Calculated properties

dissociative electron attachment to gas-phase GaHF yielding F⁻ and GaH by CCSD(T)//ωB97X-D3(BJ) (remark: not checked against measurements) => thermochemical reaction threshold ΔE(0 K) 0.65 eV
appearance of N⁺ from gaseous N₂H under electron impact (co-products: NH + 2 e⁻), parent molecule: diazenyl radical by CCSD(T)//ωB97X-D3(BJ) (remark: not checked against measurements; the neutral has a lower form) => thermochemical reaction threshold ΔE(0 K) 20.34 eV
gas-phase dissociative electron attachment e⁻ + SiEt(OMe)2 → SiEt(OMe) + OCH3⁻ by ωB97M-V//ωB97X-D3(BJ) (remark: not checked against measurements) => thermochemical reaction threshold ΔE(0 K) 1.71 eV
the gas-phase dissociative ionization e⁻ + SeH(NHMe) → Se(NHMe)⁺ + H + 2 e⁻ by B2GP-PLYP-D3(BJ)//ωB97X-D3(BJ) (remark: not checked against measurements) => thermochemical reaction threshold ΔE(0 K) 10.67 eV
electron-induced cleavage of a free Sc(NH₂)₃ molecule into neutral Sc(NH₂)₂, the NH₂⁺ fragment ion and 2 outgoing electrons by PBE0-D3(BJ)//ωB97X-D3(BJ) (remark: not checked against measurements) => thermochemical reaction threshold ΔE(0 K) 15.32 eV
gas-phase DEA reaction TaF₄(OH) + e⁻ → TaF₃(OH)⁻ + F by ωB97M-V//ωB97X-D3(BJ) (remark: not checked against measurements) => thermochemical reaction threshold ΔE(0 K) 4.44 eV
gas-phase DEA reaction PH₂(CF₃) + e⁻ → PH(CF₃)⁻ + H by ωB97M-V//ωB97X-D3(BJ) (remark: not checked against measurements) => thermochemical reaction threshold ΔE(0 K) 1.44 eV
GeCl(NH₂)⁻ formation through loss of neutral NH₂ in DEA to gaseous GeCl(NH₂)₂ by PBE0-D3(BJ)//ωB97X-D3(BJ) (remark: not checked against measurements) => thermochemical reaction threshold ΔE(0 K) 0.90 eV